| Compound | Space group | Case | Theory | Remark | Result |
|---|---|---|---|---|---|
| GaAlInB5N8 | Pm | - | PBEsol | - | low-frequency dielectric constant 11.2 |
| rhombohedral CrCl3 | R-3 | sheet, 2 layers | HSE06 | - | VBM depth below vacuum 8.41 eV |
| cobalt (311) | Fm-3m | d_slab = 13.8 Å | PBEsol | - | electron spin polarization in an energy window around E_F -73.47 %; largest atomic spin magnetic moment 1.890 μ_B |
| MgCd3S4 | P21/m | - | PBE0@PBE | - | calculated max. energy gap near E_F 2.203 eV; calculated E_LUMO − E_HOMO 2.203 eV |
| Sc3AlN4 (010) | C2/m | d_slab = 6.2 Å | PBEsol | doubtful: the cells may differ in a second way, such as a distortion that only some of them made, so their differences needn't come from the stated change | calculated direct band gap 1.268 eV |
| cupric oxide | - | (101) film, ~8 Å thick | PBEsol | - | unit cell dimension a 2.897 Å; lattice parameter b 5.866 Å; mean nearest-neighbour distance 1.856 Å; geometric thickness (center to center of the outermost atoms) 6.057 Å |
| TaWSi4 (010) | Cmmm | d_slab = 12.0 Å | PBEsol | - | surface energy γ 2.49 J/m2 |
| FeCoB | Fmmm | - | revPBE | - | magnetic moment 0.91 Bohr magnetons per atom |